compound & space group & method & polycrystalline shear modulus in the Voigt-Reuss-Hill approximation [GPa] & VRH Young's modulus [GPa] & maximum zone-centre phonon frequency ω$_{max}$ of the modelled cell [cm-1] & ΔH$_{mix}$ relative to HgGaAlTe$_{4}$ (I$\bar{4}$) and HgGaAlSe$_{4}$ (I$\bar{4}$) [meV atom⁻¹] & VRH Poisson's ratio & longitudinal sound velocity v$_{l}$ (polycrystalline) [km/s] \\
\hline
monoclinic HgGaAlTe$_{2}$Se$_{2}$ & #5 & PET-OMAD-S+D3(BJ) (machine-learned potential) & 19.12 & 49.28 & 362.4 & 7.830 & 0.289 & 3.213 \\